Simulation summary

crystal & symmetry & case & functional & remark & result \\
\hline
TaAu₅ & Amm2 & neutral V_Au (site 3 of 5), 36-atom supercell & HISS & - & mean density of states in a window of roughly ±0.4 eV centred on E_F 0.393 states/eV per atom \\
Cu₆BiO₈ & Fm3̄m & neutral Oᵢ, 30-atom supercell & DFT-HSE06 & - & mean density of states in a window of roughly ±0.4 eV centred on E_F 0.412 states/eV per atom \\
CuCr₅Se₈ & I4̄m2 & neutral V_Cr (6-fold site), 28-atom supercell & PBEsol+DMFT & - & largest lasting magnetic moment of any d shell in the paramagnetic regime 3.780 Bohr magnetons; max. d-shell μ_inst 3.957 Bohr magnetons \\
YMn₂Si₂ & I4/mmm & (100)-oriented surface, 5.8 Å slab & DFT-HSE06 & doubtful & vacuum work function 3.98 eV \\
Ag₅Al₂ & I4/mmm & (110)-oriented surface, 8.7 Å slab & DFT-PBEsol & - & surface energy per unit area 1.06 J/m^2 \\
RhPd8 & I4/mmm & - & PET-OMat-S (machine-learned potential) & - & bulk modulus B_0 159 GPa \\
LaAlTe₂ & Pm & Bi_Te (next to 1 Al), substituted fraction x = 1/12 & DFT-r2SCAN & - & energy of substitution 1.91 eV \\
CaAlSiN₃ (CASN) & P2₁ & (100)-oriented surface, 14.7 Å slab & r2SCAN+D3(BJ) & - & ionization potential (IP) 3.75 eV \\